DFT results

CsGaSb₂ [C2/c, No. 15] by r2SCAN+rVV10 -> electrons per atom (filled shells, Cs 5p) 5.9, band centre from the valence band top (filled shells, Cs 5p) -9.53 eV, electrons per atom (filled shells, Ga 4s) 1.2, band centre from the valence band top (filled shells, Ga 4s) -6.69 eV, electrons per atom (filled shells, Ga 4p) 2.1, electrons per atom (filled shells, Sb 5s) 1.6
CaCuIn [P-62m, No. 189] by DFT (r2SCAN) -> electrons per atom (filled shells, Cu 3d) 9.8, band centre from the Fermi level (filled shells, Cu 3d) -3.04 eV, electrons per atom (filled shells, In 5s) 1.4, band centre from the Fermi level (filled shells, In 5s) -5.43 eV, electrons per atom (filled shells, In 5p) 2.8, band centre from the Fermi level (filled shells, In 5p) -2.28 eV